Computed values

TaC (Fm-3m, no. 225), He diffusing interstitially, exposed to helium at 1 bar, assuming the solute remains dilute and no compound precipitates
functional: r²SCAN + harmonic transition-state theory
remark: not checked against measurements; the barrier differs much at the rougher settings that chose the path
log₁₀ of the permeability Φ (atoms m⁻¹ s⁻¹) at 100 °C: -73.8
log₁₀ of the permeability Φ (atoms m⁻¹ s⁻¹) at 400 °C: -33.7
log₁₀ of the permeability Φ (atoms m⁻¹ s⁻¹) at 800 °C: -15.1

B in place of Ga paired with Sc in place of Ga at the 180° domain wall on (21-30) in wurtzite GaN, an IDB* with a kink every 2½ cells, whose step moves those kinks, charge 0, defect at (0.333, 0.667, 0) and (-0.667, -0.333, 0) of the non-polar parent's cell, one defect per 87 Å² of wall
functional: HSE06 on r²SCAN+rVV10 geometries
remark: not checked against measurements
defect–wall interaction energy, with attraction counted as positive: 0.348 eV
absolute energy difference between the two domains: 0.000 eV

interstitial phosphorus in the subsurface region of stepped Rh(211), P areal density 1.4 nm⁻², energetically preferred site between 2.15 and 4.3 Å deep
functional: rev-vdW-DF2
remark: this method missed its lab check on pure metals; a host atom moved far off its site; metastable, as a structure with a displaced host atom lies lower
reaction energy ΔE for PH3(g) → absorbed P + 3/2 H2(g) (ΔE < 0 exothermic): 0.41 eV
ΔE vs. P(ads): 3.37 eV

monoclinic Ga2O3, O_i, total magnetic moment 1 μB for q = -1 and 0 μB for q = -2, metastable configuration at q = -2
functional: HSE06 + one-dimensional multiphonon theory
remark: one charge is never the lowest (negative U); other routes probably dominate; depends on where the coupling is taken; such values missed their lab check badly, and real capture can be far faster
direct NMP electron capture cross section, 300 K, charge state -1: 2.1e-20 cm²
direct NMP electron capture cross section, 150 K, charge state -1: 2.8e-22 cm²
direct NMP electron capture cross section, 450 K, charge state -1: 1.3e-19 cm²
direct multiphonon rate coefficient for electron capture at T = 300 K into the defect with initial charge q = -1: 4.7e-13 cm³/s
activation energy of the electron capture cross-section near 300 K, charge state -1: 0.14 eV